Simulation summary

Formula	Theory	Remark	BDE at 0 K [eV]
gas-phase dissociation VMe2 → VMe + CH3	B2GP-PLYP-D3(BJ)//ωB97X-D3(BJ)	not checked against measurements	2.39